First-principles data

Task: estimate the HSE result for Li₂MoTe₄ [I4̄2m] (at a pressure of 4 GPa).
Answer: theoretical VBM–CBM gap 0.18 eV

Task: estimate the DD-r2SCANH result for orthorhombic barium metasilicate (at a pressure of 1.5 GPa).
Answer: theoretical VBM–CBM gap 8.25 eV